formula  symmetry  system  theory  result
SiTaV(001) surface  Pnma  3.9-Å-thick slab  GGA-PBEsol  DOS near EF (about ±0.2 eV) 0.773 states/eV per atom
BaMnP  P4/nmm  -  HSE03  DOS near EF (about ±0.2 eV) 0.475 states/eV per atom; near-EF spin polarization -29.11 %; largest local magnetic moment (spin contribution) 2.444 μ_B
HfZrCN  P3m1  (11-20) surface, 4.8 Å film  r2SCAN+SOC  DOS near EF (about ±0.2 eV) 0.526 states/eV per atom
Cu₂PrSi₂(100) surface  I4/mmm  4.0-Å-thick slab  rVV10+U  DOS near EF (about ±0.2 eV) 0.447 states/eV per atom; near-EF spin polarization 11.87 %; largest local magnetic moment (spin contribution) 2.003 μ_B
GeIrLaN(100) surface  P4/nmm  6.0-Å-thick slab  HSE  DOS near EF (about ±0.2 eV) 0.398 states/eV per atom
Co₂MgZr(110) surface  Fm3̄m  8.6-Å-thick slab  r2SCAN+rVV10  DOS near EF (about ±0.2 eV) 0.677 states/eV per atom
AgPd₂Sn(110) surface  Fm3̄m  6.8-Å-thick slab  rev-vdW-DF2  DOS near EF (about ±0.2 eV) 0.487 states/eV per atom
CoPt4Zn  P4/mmm  -  GGA-PBEsol  DOS near EF (about ±0.2 eV) 0.699 states/eV per atom; near-EF spin polarization -34.85 %; G_Hill 94.36 GPa; Young's modulus (Voigt–Reuss–Hill average) 251.3 GPa; c11 441.1 GPa; c12 129.1 GPa
Cu2SiSe4  I-42m  (101) surface, 9.5 Å film  GGA-PBEsol  DOS near EF (about ±0.2 eV) 0.676 states/eV per atom
Ba₂GaMg₂(010) surface  C2/c  11.1-Å-thick slab  r²SCAN  DOS near EF (about ±0.2 eV) 0.745 states/eV per atom
ordered Zr₀.₅Ti₀.₅SeTe  P2/m  freestanding sheet, 2-layer-thick film  rVV10  DOS near EF (about ±0.2 eV) 0.300 states/eV per atom
Ni₂Sc₂Si  Immm  -  r²SCAN  DOS near EF (about ±0.2 eV) 0.730 states/eV per atom
Ga₂YZn₂(100) surface  I4/mmm  12.1-Å-thick slab  r²SCAN  DOS near EF (about ±0.2 eV) 0.345 states/eV per atom
In₆Rh₅(001) surface  Immm  20.3-Å-thick slab  r2SCAN+SOC  DOS near EF (about ±0.2 eV) 0.425 states/eV per atom
ZrNiGa  P-62m  -  GGA-PBEsol  DOS near EF (about ±0.2 eV) 0.399 states/eV per atom
NbRh₅  -  (100)-oriented film, thickness ≈ 8 Å, Hf substituted for the outermost Nb  GGA-PBEsol  DOS near EF (about ±0.2 eV) 1.334 states/eV per atom